First-principles data

ZnAl₂O₄ spinel [Fd3̄m]; r2SCAN, harmonic; highest zone-center phonon frequency with LO-TO splitting: 830 cm⁻¹
TlCl [Pm3̄m], on the r2SCAN+rVV10 structure; QSGW; calculated band gap: 4.28 eV; vs measured: band gap = 3.2 eV (cubic)